| crystal | space group | case | theory | remark | result | experiment |
|---|---|---|---|---|---|---|
| galena (PbS) | - | (110) surface, 6.3 Å film | HSE06 | - | calculated Eg 0.0 eV | bulk PbS (Fm-3m): band gap = 0.41 eV (bulk) |
| Cu2InGaSe4 | I-4 | - | PBE | - | cell parameter a 5.778 angstrom; lattice constant c 11.54 angstrom | - |
| In4Se3 | Pnnm | (100) surface, 12.1 Å film | PET-OMat-S+D3(BJ) (machine-learned potential) | - | surface energy σ 0.4 J/m² | - |
| CrReO4 | P-43m | In substituting for Cr, 1 in 8 | PBEsol | - | cell parameter a 4.381 angstrom; average nearest-neighbor distance at the 4-coordinate dopant site 2.360 angstrom; atomic volume change ΔΩ/Ω0 4.362 % | - |
| Sc4InN5 | C2/m | - | PET-OMAD-S (machine-learned potential) | - | E_f -1.6 eV/atom | - |
| RbGaF4 | I-4m2 | (100) surface, 14.8 Å film | LDA | - | average nearest-neighbor distance ⟨dNN⟩ 1.962 angstrom; geometric slab thickness excluding atomic radii 13.95 angstrom; min. internuclear distance 1.812 angstrom | - |
| Ga3Al2As3Sb2 | R3m | (11-20) surface, 8.3 Å film | PBEsol | - | average nearest-neighbor distance ⟨dNN⟩ 2.486 angstrom; geometric slab thickness excluding atomic radii 7.297 angstrom; min. internuclear distance 2.428 angstrom | - |
| SrZn2Si2 | Imm2 | - | PBE | - | E_f -0.2 eV/atom | - |
| Al3NPAs | P3m1 | (11-20) surface, 5.5 Å film | HSEsol | - | ionization potential 5.7 eV | - |
| HfTiSi2C4 | P3m1 | (11-20) surface, 6.5 Å film | PBE | - | average nearest-neighbor distance ⟨dNN⟩ 1.894 angstrom; geometric slab thickness excluding atomic radii 5.282 angstrom; min. internuclear distance 1.789 angstrom | - |
| BiSeI | Pnma | neutral vacant I site, 24-atom cell, from the pure elements | r2SCAN+D4 | doubtful: it includes the strain energy of another functional's geometry | formation enthalpy 2.3 eV | - |
| rocksalt KH | - | - | PBEsol | - | Voigt–Reuss–Hill shear modulus 11.12 GPa; VRH Young's modulus 26.68 GPa; second-order elastic constant C11 32.09 GPa; second-order elastic constant C12 6.13 GPa; second-order elastic constant C44 10.03 GPa; ν_VRH 0.199 | - |